First-principles data

an N vacancy with added F near the interface of Si3N4 on the polar faces of GaN, 1.4 Å into the amorphous Si3N4 from interface 2, the N face, (000-1), of GaN against Si3N4 | HISS (remark: one site in one model; not checked against measurements) | energy required to remove the F atom to a free neutral atom at fixed defect charge 0: 6.07 eV | binding energy with respect to free atomic fluorine (positive if favorable) for a Fermi level at the GaN valence band edge: 6.79 eV | fluorine binding energy referenced to the isolated atom (Fermi energy at the center of the GaN bandgap, positive if favorable): 4.77 eV | F removal energy referenced to the free atom at EF = Ev + Eg of GaN (positive if bound): 4.60 eV
•N≡Ga3 dangling bond with an added F, near the interface of SiO2 on polar-face Al0.25Ga0.75N, N-face Al0.25Ga0.75N(000-1)/SiO2, interface no. 2, 1.1 Å on the Al0.25Ga0.75N side | r2SCAN (remark: one site in one model; the site was built around H, so may be tight; a lower structure may be missing; not checked against measurements) | energy required to remove the F atom to a free neutral atom at fixed defect charge 0: 2.02 eV | fluorine binding energy referenced to the isolated atom (Fermi energy at the center of the Al0.25Ga0.75N bandgap, positive if favorable): 2.00 eV
N on O's site with added F near the interface of amorphous HfO2 on amorphous In2O3, 5.5 Å into the amorphous In2O3 from interface 1 | HSE06 (remark: one site in one model; includes a wider rearrangement of the stack; a lower state of another sort isn't counted; an unsure charge correction; its depth differs with its charge; not checked against measurements) | energy required to remove the F atom to a free neutral atom at fixed defect charge +5: 2.32 eV
C on O's site with added F near the interface of amorphous SiO2 on amorphous InGaZnO4, 4.0 Å into the amorphous InGaZnO4 from interface 1 | HSE06 (remark: one site in one model; includes a wider rearrangement of the stack; an unsure charge correction; not checked against measurements) | energy required to remove the F atom to a free neutral atom at fixed defect charge +5: 6.49 eV | detachment energy of fluorine as a free atom when the Fermi level lies at the valence band edge of amorphous InGaZnO4: 1.74 eV | dissociation energy for release of a free F atom, EF at midgap of a-InGaZnO4: 3.06 eV | detachment energy of fluorine as a free atom when the Fermi level lies at the conduction band edge of amorphous InGaZnO4: 4.34 eV
an O vacancy with added F near the interface of Al2O3 on As-terminated GaAs(001), 1.8 Å into the amorphous Al2O3 from interface 1, the upper As-terminated (001) face of GaAs against Al2O3 | HISS (remark: one site in one model; not checked against measurements) | binding energy with respect to free atomic fluorine (positive if favorable) for a Fermi level at the GaAs valence band edge: 6.15 eV
nitrogen vacancy with an added fluorine atom near the interface of Si3N4 deposited on the polar faces of Al0.25Ga0.75N, interface 1, a-Si3N4 on the metal face of Al0.25Ga0.75N(0001), 1.2 Å into the Si3N4 | HISS (remark: one site in one model; not checked against measurements) | energy required to remove the F atom to a free neutral atom at fixed defect charge +2: 6.82 eV | energy required to remove the F atom to a free neutral atom at fixed defect charge +1: 4.77 eV | energy required to remove the F atom to a free neutral atom at fixed defect charge 0: 5.45 eV | binding energy with respect to free atomic fluorine (positive if favorable) for a Fermi level at the Al0.25Ga0.75N valence band edge: 5.02 eV | fluorine binding energy referenced to the isolated atom (Fermi energy at the center of the Al0.25Ga0.75N bandgap, positive if favorable): 5.62 eV | F removal energy referenced to the free atom at EF = Ev + Eg of Al0.25Ga0.75N (positive if bound): 4.48 eV
oxygen-vacancy–fluorine complex near the interface of amorphous-SiO2-capped monolayer MoS2, 1.8 Å into the a-SiO2 from interface 1 | r²SCAN+rVV10 (remark: one site in one model; includes a wider rearrangement of the stack; not checked against measurements) | energy required to remove the F atom to a free neutral atom at fixed defect charge +1: 7.00 eV | energy required to remove the F atom to a free neutral atom at fixed defect charge 0: 5.11 eV | Eb relative to an isolated F atom (positive if bound), EF at the valence-band maximum of monolayer MoS2: 6.01 eV | binding energy of F relative to the free atom (positive = bound), Fermi energy at the gap centre of monolayer MoS2: 5.62 eV | F binding energy vs. the free atom, positive when bound, EF at the 1L-MoS2 CBM: 5.11 eV
V_O–F complex near the Si(001)/HfO2 interface, 1.1 Å into the amorphous HfO2 from interface 1, the upper (001) face of silicon against HfO2 | HSE06 (remark: one site in one model; includes a wider rearrangement of the stack; not checked against measurements) | energy required to remove the F atom to a free neutral atom at fixed defect charge 0: 4.20 eV | Eb vs. free F atom (EF = EC of Si, positive if bound): 5.06 eV
O vacancy with added F near the Al2O3/In0.5Ga0.5As(110) interface, a-Al2O3 region, distance d = 0.3 Å from interface 1, Al2O3 on the top In0.5Ga0.5As(110) face | HISS (remark: one site in one model; includes a wider rearrangement of the stack; not checked against measurements) | energy required to remove the F atom to a free neutral atom at fixed defect charge 0: 3.63 eV | fluorine binding energy referenced to the isolated atom (Fermi energy at the center of the In0.5Ga0.5As bandgap, positive if favorable): 4.42 eV | F removal energy referenced to the free atom at EF = Ev + Eg of In0.5Ga0.5As (positive if bound): 4.00 eV
an N vacancy with added F near the interface of pseudomorphic Al0.25Ga0.75N on GaN(0001), 1.0 Å into the Al0.25Ga0.75N from interface 1, the Ga face, (0001), of GaN against Al0.25Ga0.75N | HISS (remark: one site in one model; not checked against measurements) | energy required to remove the F atom to a free neutral atom at fixed defect charge +2: 6.48 eV | energy required to remove the F atom to a free neutral atom at fixed defect charge +1: 3.92 eV | energy required to remove the F atom to a free neutral atom at fixed defect charge 0: 4.56 eV | binding energy with respect to free atomic fluorine (positive if favorable) for a Fermi level at the GaN valence band edge: 5.54 eV | fluorine binding energy referenced to the isolated atom (Fermi energy at the center of the GaN bandgap, positive if favorable): 5.33 eV | F removal energy referenced to the free atom at EF = Ev + Eg of GaN (positive if bound): 4.21 eV
oxygen-vacancy–fluorine complex near the interface of an amorphous ZrO2 film on amorphous Al2O3, 0.6 Å into the a-ZrO2 from interface 1 | HISS (remark: one site in one model; a lower structure may be missing; not checked against measurements) | detachment energy of fluorine as a free atom when the Fermi level lies at the valence band edge of amorphous ZrO2: 1.85 eV | dissociation energy for release of a free F atom, EF at midgap of a-ZrO2: 4.78 eV
Al on Ga's site with added F near the interface of amorphous HfO2 on amorphous InGaZnO4, 6.4 Å into the amorphous InGaZnO4 from interface 1 | HSE06 (remark: one site in one model; not checked against measurements) | detachment energy of fluorine as a free atom when the Fermi level lies at the valence band edge of amorphous InGaZnO4: 0.96 eV | dissociation energy for release of a free F atom, EF at midgap of a-InGaZnO4: 2.27 eV | detachment energy of fluorine as a free atom when the Fermi level lies at the conduction band edge of amorphous InGaZnO4: 3.58 eV
•In≡P2O dangling bond with an added F, near the HfO2/InP(001) interface with In termination, 1.0 Å from interface 2 on the InP side, bottom cation-terminated InP(001) surface in contact with HfO2 | HISS (remark: one site in one model; the site was built around H, so may be tight; a lower structure may be missing; the passivant also bonds to other atoms; its depth differs with its charge; not checked against measurements) | energy required to remove the F atom to a free neutral atom at fixed defect charge +1: 2.42 eV
F added to a regular Ge-Ge bond near the nitridated GeO2/Ge(001) interface, 1.1 Å on the germanium side of interface no. 2 | HSE06 (remark: one site in one model; its rebonding leaves an atom further out short of a bond; not checked against measurements) | energy required to remove the F atom to a free neutral atom at fixed defect charge +1: 4.67 eV
Si dangling bond (backed by three O) with added F near the interface of SiO2 on Si(001) under 1.5% biaxial tension, 3.6 Å into the a-SiO2 from interface 2 | r2SCAN (remark: one site in one model; the site was built around H, so may be tight; a lower structure may be missing; not checked against measurements) | energy required to remove the F atom to a free neutral atom at fixed defect charge 0: 7.04 eV | Eb vs. free F atom (EF = EV of Si, positive if bound): 7.04 eV | BE relative to gas-phase atomic F (EF = (EC + EV)/2 of Si, positive = favorable binding): 7.04 eV | Eb vs. free F atom (EF = EC of Si, positive if bound): 7.04 eV
V_O–F complex near the Si(001)/Si4O5N2 interface, 4.7 Å into the a-Si4O5N2 from interface 1 | r2SCAN (remark: one site in one model; its depth differs with its charge; not checked against measurements) | energy required to remove the F atom to a free neutral atom at fixed defect charge 0: 5.95 eV | BE relative to gas-phase atomic F (EF = (EC + EV)/2 of Si, positive = favorable binding): 5.95 eV | Eb vs. free F atom (EF = EC of Si, positive if bound): 5.95 eV
Si dangling bond (backed by three Si) with added F near the interface of HfO2/SiO2 on Si(001) (model 2), depth 0.8 Å in the Si, upper (001) face against SiO2, interface 1 | r2SCAN (remark: one site in one model; the site was built around H, so may be tight; a lower structure may be missing; not checked against measurements) | energy required to remove the F atom to a free neutral atom at fixed defect charge 0: 5.82 eV | Eb vs. free F atom (EF = EV of Si, positive if bound): 5.82 eV | BE relative to gas-phase atomic F (EF = (EC + EV)/2 of Si, positive = favorable binding): 5.82 eV | Eb vs. free F atom (EF = EC of Si, positive if bound): 5.62 eV
O vacancy with added F near the interface of SiO2 on the polar faces of 4H-SiC, 2.6 Å into the a-SiO2 from interface 1, (0001) Si face of 4H-SiC in contact with SiO2 | HISS (remark: one site in one model; the carrier is trapped on other atoms nearby; not checked against measurements) | energy required to remove the F atom to a free neutral atom at fixed defect charge +1: 6.51 eV